Computed values

compound & space group & case & functional & remark & result \\
\hline
InGaNAs & R3m & -3% biaxial strain in the (0001) plane & DFT-PBEsol & - & frequency of the lowest Γ-point optical mode (negative values denote imaginary frequencies) 26.92 1/cm \\
In2YCsI6 & R3 & - & DFT (LDA) & - & conduction-band effective mass 1.54 mₑ \\
KNaLi2Se2 & P4mm & - & TASK & doubtful & hole eff. mass (directional harmonic avg.) 1.057 mₑ \\
Ni5In & P-62m & on the lattice of Cu5In & DFT-HSE06 & doubtful: the cell isn't fully relaxed & computed band-gap energy 0.00 eV \\